{"compound": "monoclinic C14H8N6Ni2", "space_group": "C2/c, no. 15", "method": "HSE", "calculated E_gap [eV]": 3.86}
{"compound": "orthorhombic AuPd6Zn2", "space_group": "Fmmm, no. 69", "method": "r²SCAN", "E_f [eV atom⁻¹]": -0.32}
{"compound": "hexagonal BaCa11", "space_group": "P6/mmm, no. 191", "method": "r²SCAN", "PDOS(E_F) of barium 5d orbitals per eV per atom of Ba": 1.09, "PDOS(E_F) of calcium 3d orbitals per eV per atom of Ca": 0.78}
{"compound": "orthorhombic CsS5ScU", "space_group": "Cmcm, no. 63", "method": "r2SCAN+rVV10 shifted to the HSE06 gap", "RI at 589 nm (along a)": 2.63, "refractive index n along [010] at λ = 589 nm": 2.30, "c-axis refractive index at 589 nm": 2.44}
{"compound": "rhombohedral GaPd2Sc4Zn", "space_group": "R-3m, no. 166", "method": "r²SCAN", "real permittivity ε′ at 633 nm": 0.33, "imaginary permittivity ε″ at 633 nm": 8.0}
{"compound": "La2Ni4Ga3Al", "space_group": "P-4m2", "method": "r²SCAN", "density ρ [g/cc]": 7.16}
{"compound": "triclinic C10H8N2O6V2Zn", "space_group": "P-1, no. 2", "method": "r2SCAN with spin–orbit coupling", "valence-band spin-splitting energy [meV]": 0.00, "spin-splitting parameter α of the valence band [eV Å]": 0.00, "spin splitting of the conduction band [meV]": 0.00, "spin-splitting coefficient α for conduction electrons [eV Å]": 0.00}
{"compound": "monoclinic BCLa2", "space_group": "C2/m, no. 12", "method": "r2SCAN+rVV10", "⟨V_Bader⟩(La) [Å3]": 32.4, "⟨V_Bader⟩(B) [Å3]": 12.8, "⟨V_Bader⟩(C) [Å3]": 17.4}
{"compound": "cubic ordered Hf0.5Ti0.5Mn", "space_group": "Fm-3m, no. 225", "method": "r²SCAN", "plasma energy ħω_p [eV]": 5.69, "v_F,rms [×10⁵ m/s]": 3.87, "ρ_0λ product [×10⁻¹⁶ Ω m²]": 7.08, "degree of spin polarization of the current [%]": 31}
{"compound": "HfCoP", "space_group": "P21/m", "method": "r²SCAN", "⟨q_Bader⟩(Hf) [e]": 1.64, "⟨q_Bader⟩(Co) [e]": -0.25, "⟨q_Bader⟩(P) [e]": -1.39}
{"compound": "orthorhombic AlLi3Sb2", "space_group": "Ibam, no. 72", "method": "HSE", "calculated smallest direct gap [eV]": 0.98, "calculated electronic band gap E_g with SOC included [eV]": 0.37, "calculated spin-orbit-corrected direct band-gap energy [eV]": 0.91}
{"compound": "tetragonal CaPt5Sc4", "space_group": "P4/mmm, no. 123", "method": "r²SCAN", "stiffness coefficient c11 [GPa]": 169, "stiffness coefficient c12 [GPa]": 104, "stiffness coefficient c13 [GPa]": 93.3, "stiffness coefficient c33 [GPa]": 200, "stiffness coefficient c44 [GPa]": 45.0, "stiffness coefficient c66 [GPa]": 55.5}
{"compound": "AuSeBr", "space_group": "Pnma", "method": "r2SCAN+rVV10", "effective mass of holes in the b direction [m₀]": 0.29, "effective mass of holes in the c direction [m₀]": 0.57, "m*_h,a [m₀]": 0.77}
{"compound": "triclinic C7H18Br2N4OPdS", "space_group": "P-1, no. 2", "method": "r2SCAN+rVV10", "magnitude of C_Q(S) [MHz]": 33.5, "highest NQR transition frequency for S [MHz]": 17.1}
{"compound": "rhombohedral PdSe (palladium(II) selenide)", "space_group": "R3m, no. 160", "method": "r²SCAN", "wavelength of the dip in reflectivity [nm]": 550, "reflectivity at the dip [%]": 56}
{"compound": "monoclinic As3Sb2TeY6", "space_group": "C2/m, no. 12", "method": "r2SCAN+rVV10", "DOS at E_F with SOC [per eV per atom]": 0.18}
{"compound": "Cu2HfTe2Se", "space_group": "C2/m", "method": "r2SCAN shifted to the HSE06 gap", "calculated absorption onset relative to the band gap [eV]": 0.21, "optical absorption edge at 10 μm⁻¹ (direct transitions only) [eV]": 1.85, "α_dir(589 nm) [per μm]": 15, "theoretical maximum power conversion efficiency of a 0.5 μm thick solar cell from direct absorption [%]": 24.2}
{"compound": "triclinic C5H6N2O5", "space_group": "P-1, no. 2", "method": "r2SCAN+rVV10", "electron effective mass [m₀]": 5.70}
{"compound": "K2PaUS6", "space_group": "P4/mmm", "method": "r2SCAN+rVV10 shifted to the HSE06 gap", "RI (long-wavelength limit)": 2.69, "optical permittivity ε_opt": 7.24, "n(589 nm)": 3.22, "long-wavelength birefringence": 0.001, "birefringence at 589 nm": 0.080, "optical absorption edge at 1 μm⁻¹ (direct transitions only) [eV]": 1.71}
{"compound": "hexagonal Ir3Si2Y", "space_group": "P6/mmm, no. 191", "system": "193Ir Mössbauer spectroscopy", "method": "r²SCAN", "isomeric shift of iridium referred to Ir metal [mm/s]": -0.13}
{"compound": "cubic GePtZn", "space_group": "F-43m, no. 216", "method": "r²SCAN", "per-atom electron population of the occupied Pt(5d) states": 9.1, "centroid of the occupied Pt 5d PDOS (E_F = 0) [eV]": -3.93, "per-atom electron population of the occupied Zn(3d) states": 10, "centroid of the occupied Zn 3d PDOS (E_F = 0) [eV]": -7.41, "per-atom electron population of the occupied Ge(4s) states": 1.6, "centroid of the occupied Ge 4s PDOS (E_F = 0) [eV]": -8.88}
{"compound": "orthorhombic Cu2HfPd", "space_group": "Pmmn, no. 59", "method": "r²SCAN", "stiffness coefficient c44 [GPa]": 64.5, "stiffness coefficient c55 [GPa]": 26.6, "stiffness coefficient c66 [GPa]": 36.7}
{"compound": "trigonal Cl6LiRbTh", "space_group": "P-31c, no. 163", "method": "r2SCAN+rVV10", "magnitude of C_Q(Li) [MHz]": 0.019, "highest NQR transition frequency for Li [MHz]": 0.009, "zz component of the Th electric-field-gradient tensor in its principal axis system [×10²¹ V/m²]": 3.63, "Th-site field-gradient asymmetry parameter": 0.00, "magnitude of C_Q(Th) [MHz]": 273, "highest NQR transition frequency for Th [MHz]": 82.0}
{"compound": "triclinic C4H13NO6P2Zn", "space_group": "P-1, no. 2", "method": "r2SCAN+rVV10", "bulk elastic modulus [GPa]": 24}